DFT results

| formula | symmetry | theory | result |
|---|---|---|---|
| BiMgRbSe₃ | P2₁/m, no. 11 | r²SCAN+rVV10 | occupation n_4p per Rb atom 6.0; rubidium 4p band centre (filled states only, valence band top at zero) -10.43 eV; occupation n_6s per Bi atom 2.0; bismuth 6s band centre (filled states only, valence band top at zero) -9.78 eV; occupation n_6p per Bi atom 2.3; occupation n_4p per Se atom 5.0 |
| Ti2MoGa | P4/mmm | r²SCAN | occupation n_3d per Ti atom 2.8; mean energy of the filled titanium 3d states measured from the Fermi level -1.55 eV; occupation n_4d per Mo atom 5.4; mean energy of the filled molybdenum 4d states measured from the Fermi level -1.78 eV; occupation n_4s per Ga atom 1.2; mean energy of the filled gallium 4s states measured from the Fermi level -6.72 eV |
| La₂SiZn | P2₁/m, no. 11 | r²SCAN | occupation n_5d per La atom 2.3; mean energy of the filled lanthanum 5d states measured from the Fermi level -1.50 eV; occupation n_4f per La atom 0.1; mean energy of the filled lanthanum 4f states measured from the Fermi level -1.18 eV; occupation n_3d per Zn atom 9.9; mean energy of the filled zinc 3d states measured from the Fermi level -7.17 eV |
| Br₄KPdTl | Pmmm, no. 47 | r²SCAN+rVV10 | occupation n_3p per K atom 6.0; potassium 3p band centre (filled states only, valence band top at zero) -12.53 eV; occupation n_6s per Tl atom 2.0; thallium 6s band centre (filled states only, valence band top at zero) -3.46 eV; occupation n_6p per Tl atom 0.8; occupation n_4d per Pd atom 8.9 |